Simulation summary

| formula | symmetry | lab value | functional | formation energy [eV/atom] |
|---|---|---|---|---|
| ZnSeO4 (zinc selenate) | Pnma | ZnSeO4 (phase not stated): formation enthalpy -674 kJ/mol | r2SCAN+rVV10 | -1.08 |
| Be2GeO4 | P-1 | - | DFT (r2SCAN) | -2.46 |